Ag substituting for Fe (site 2 of 2) in FeSi2 [Cmce] (1 in 8) was studied in HSE06 (remark: doubtful), where its net spin magnetisation per cell equals 3 μ_B and its highest spin moment of any atom equals 1.288 μ_B.
Within r2SCAN50, neutral Ca_Ba in monoclinic BaSr2CaSe4 [P2/m] (supercell of 32 atoms) is found to have a calculated widest band gap in the vicinity of the Fermi level of 5.409 eV and a calculated energy of the lowest unoccupied state relative to the highest occupied state of 5.409 eV.
Within r2SCAN, monoclinic In4AlP3SbAs [Cm] is found to have a formation enthalpy of -0.4 eV/atom.
monoclinic YAgSnTe3(001) surface [P21/m] (9.4 Å thick layer) was studied in HISS+SOC, where its EA equals 4.0 eV.